Computed values

Within r²SCAN, neutral antisite Zn on the Pd sublattice (site 2 of 2) in ZrPd6Zn (P4/mmm) (supercell of 32 atoms) is found to have a density of states within about 0.4 eV of the Fermi level of 0.441 states/eV per atom.
Within MS0, Ti2Nb5Mo (I4/mmm) is found to have a density of states within about 0.4 eV of the Fermi level of 1.424 states/eV per atom.